First-principles data

## [Ag(C3H4N2)(H2O)2]+ in aqueous media, T-shaped, singlet, ligand bound by 1 ring N, protonated at ring N; ligand, in any protonation state: imidazole
B3LYP-D4/C-PCM with no outer waters results
bond length from Ag to the ligand's ring N: 2.122 Å
shortest bond length from Ag to water: 2.221 Å
longest bond length from Ag to water: 2.661 Å